DFT results

underdense amorphous InGaZnO4 of density 5.53 g/cm³, Ga atom (bonded to 4 O at 1.84 to 1.87 Å), defect-free, quenched sample 8; HSE06 on r2SCAN geometries (remark: such values missed their lab check; a learned potential made the glass); ⁷¹Ga quadrupole coupling constant (C_Q): 11.8 MHz